First-principles data

P2S2Se in R-3m
functional: PET-OMat-S+D3(BJ) (machine-learned potential)
cell volume per atom: 18.4 Å^3/atom

Cd7STe6 in I-4m2
functional: PET-OMat-S (machine-learned potential)
cell volume per atom: 34.7 Å^3/atom